First-principles data

| formula | symmetry | system | theory | remark | net magnetic moment [μB per atom] |
|---|---|---|---|---|---|
| Cu<sub>2</sub>CrF<sub>5</sub> | C2/c, No. 15 | - | PBE+U | - | 0.38 |
| CoAuCuIn | F-43m | -3.6% biaxial strain in the (110) plane, other dimensions held | GGA-PBE | - | 0.06 |
| CsKMoF6 | F-43m | - | r²SCAN | - | 0.22 |
| Sr<sub>6</sub>Y<sub>2</sub>V<sub>4</sub>O<sub>15</sub> | C2, No. 5 | - | PBE+U | - | 0.00 |
| Ca<sub>2</sub>HfMnBi<sub>4</sub> | P-4m2, No. 115 | -0.75% (001) biaxial strain | GGA-PBEsol | - | 0.35 |
| BaSrRuTiO<sub>6</sub> | P4<sub>2</sub>/mmc, No. 131 | - | HSE | doubtful | 0.20 |
| CoNiAl<sub>2</sub> | Pm, No. 6 | +0.8% (001) biaxial strain | GGA-PBEsol | - | 0.07 |
| TaReS2Se2 | P3m1 | - | SCAN | - | 0.00 |
| MnCoOS | Cm | - | HSEsol | - | 0.00 |
| Fe<sub>6</sub>PtGe | P4/mmm, No. 123 | uniaxial strain ε = -0.8% along [001] | WC | - | 1.79 |
| Co<sub>2</sub>InGe | Fm-3m, No. 225 | - | r²SCAN | - | 0.43 |
| Co<sub>3</sub>NiTe<sub>4</sub> | P2/m, No. 10 | with the lattice vectors of Co<sub>3</sub>PdTe<sub>4</sub> | DFT-LDA | - | 0.00 |
| K<sub>3</sub>MoBr<sub>6</sub> | Fm-3m, No. 225 | - | r²SCAN | - | 0.30 |
| TiFeI<sub>6</sub> | R3, No. 146 | - | B3LYP | - | 0.50 |
| MnAgAl<sub>2</sub> | P4/mmm, No. 123 | with the lattice vectors of MnNiAl<sub>2</sub> | r²SCAN | - | 0.36 |
| Co3TeO6 | R3 | - | r²SCAN | not the ground state | 0.90 |
| HoBi | Fm-3m | - | GGA-PBEsol | not the ground state | 1.86 |
| MnWSn | P6<sub>3</sub>/mmc, No. 194 | - | DFT-LDA | - | 0.71 |
| Co3Cu3In2Bi2 | Pmm2 | - | GGA-PBEsol | - | 0.25 |
| Cr<sub>3</sub>Se<sub>4</sub> | C2/m, No. 12 | with the lattice vectors of Cr<sub>3</sub>Te<sub>4</sub> | HSE | - | 1.43 |
| KLaRu<sub>2</sub>O<sub>6</sub> | P4/mmm, No. 123 | - | GGA-PBE | doubtful | 0.07 |
| TaRuCoPt | P4mm, No. 99 | - | MS2 | doubtful | 0.27 |
| stannite Cu<sub>2</sub>NiSnS<sub>4</sub> | - | - | GGA-PBEsol | - | 0.08 |
| Fe<sub>2</sub>Co<sub>3</sub>PtNi<sub>6</sub> | Pm, No. 6 | - | optB88-vdW | - | 1.17 |
| Fe<sub>5</sub>Co<sub>3</sub> | Im-3m, No. 229 | +1.5% (111) biaxial strain | GGA-PBEsol | - | 2.29 |
| Mg<sub>2</sub>VP<sub>2</sub>O<sub>9</sub> | I4cm, No. 108 | - | r²SCAN | - | 0.07 |
| Cr<sub>2</sub>VAs<sub>2</sub>I<sub>2</sub> | C2/m, No. 12 | +2% (001) biaxial strain | GGA-PBEsol | - | 1.28 |
| Fe<sub>2</sub>RhCo | Cmmm, No. 65 | +1% (100) biaxial strain | PW91 | - | 2.09 |
| Sr<sub>2</sub>TiRuO<sub>6</sub> | P4/mmm, No. 123 | - | DFT-LDA | doubtful | 0.00 |
| GdOBr | P4/nmm, No. 129 | -2% (001) biaxial strain | HSE | - | 2.33 |
| FeNiB | Fmmm, No. 69 | - | DFT-LDA | - | 0.48 |
| CoCO<sub>3</sub> | R-3c, No. 167 | uniaxial strain ε = +3% along [0001] | PBE+U | - | 0.00 |